crystal  system  functional  remark  result
m-HfO₂(1̄11)-supported Mo_4 cluster (bare support)  lowest form found, unreacted with the surface  r2SCAN+rVV10  this method missed its lab check  energy per atom relative to the bulk metal 2.58 eV; energy released per atom on forming the adsorbed cluster from free gas-phase atoms (positive if exothermic) 3.40 eV; E_2 + E_2 − EN (adsorbed clusters, N the total number of atoms) 2.94 eV
cluster of 6 Co atoms on the bare ZrN(100) surface  lowest form found, unreacted with the surface  r2SCAN+rVV10  this method missed its lab check; the reference is hcp Co, though this method puts fcc lower  energy per atom relative to the bulk metal 1.08 eV
a 2-atom W cluster on monolayer MoTe2  lowest form found, unreacted with the surface  r2SCAN+rVV10  this method missed its lab check; rests on an intact structure that is metastable against reacting with the surface  energy per atom relative to the bulk metal 5.46 eV; energy released per atom on forming the adsorbed cluster from free gas-phase atoms (positive if exothermic) 2.90 eV
Cu_3 on bare Ge(100)-p(2×2) featuring buckled surface dimers, no passivation  lowest form found, unreacted with the surface  rev-vdW-DF2  the same calculation in r2SCAN+rVV10 missed its lab check; may include a change of the surface itself; an atom lies within the surface  energy per atom relative to the bulk metal 0.60 eV; energy released per atom on forming the adsorbed cluster from free gas-phase atoms (positive if exothermic) 3.00 eV